Simulation summary

crystal  symmetry  system  functional  total magnetization of the cell [Bohr magnetons]  largest local magnetic moment (spin contribution) [Bohr magnetons]
GeTiO3  -  Li replacing Ge in a sheet, on 1 of 6 sublattice sites  DFT (PBE)  1  0.694
MnHfO3  #161  neutral missing O atom, 40-atom host supercell  WC  0.000  4.277